{"compound": "Nb at the hcp Ru Σ13 (31-40)[0001] symmetric tilt boundary", "system": "solute on the Ru site 2.2 Å away from the interface plane, boundary area of 0.83 nm² per solute atom", "method": "DFT-r2SCAN", "remark": "this method missed its lab check", "E_seg vs. substitutional solute in bulk Ru (E_seg < 0: segregation favored) [eV]": -0.48}
{"compound": "In at the coincidence interface of Ru(0001) with bcc Ta(110)", "system": "one solute atom per 0.76 nm², matched at 6:5 surface cells, rotated by 19.5°, Ta strained by 0.2% and -1.8%", "method": "DFT-r2SCAN", "remark": "not checked against measurements; an idealized interface, with no sites tried inside the Ta", "minimum segregation energy over all sites, relative to a substitutional site in bulk Ru (negative if bound) [eV]": -0.44}